Calculated properties

| compound | case | functional | remark | result |
|---|---|---|---|---|
| alpha-quartz silica | vacant oxygen site next to a germanium dopant on a silicon site, charge +1, spin 1/2, about C1 symmetry, nucleus: O with 1 Si at 1.61 Å and 1 Ge at 1.75 Å, 1.75 Å from the atom with the most spin, the 2nd highest in isotropic coupling's size of 3 such | DD-PBE0 on HSE06 geometries | this charge is never the stable one | ¹⁷O hyperfine coupling (Axx + Ayy + Azz)/3 -84.6 MHz; oxygen-17 anisotropic hyperfine constant b, defined by A∥ = a + 2b -11.3 MHz; ¹⁷O quadrupolar coupling constant CQ -6.70 MHz; net spin within the atom's Voronoi cell 0.067 electrons |
| m-hafnium oxide | native oxygen interstitial next to interstitial hydrogen, charge 0, spin 1/2, about C1 symmetry, nucleus: O with 3 Hf at 2.03 to 2.11 Å, 2.35 Å from the atom with the most spin | r²SCAN on HSE06 geometries | this charge is never the stable one; in a test radical the isotropic part was over 25% off the all-electron value | ¹⁷O hyperfine coupling (Axx + Ayy + Azz)/3 -29.3 MHz; oxygen-17 anisotropic hyperfine constant b, defined by A∥ = a + 2b -14.9 MHz |